Computed values

We ran revPBE on a (001)-oriented surface of CuAl₄ (#71) (14.0 Å thick film) and found that its WF is 3.9 eV.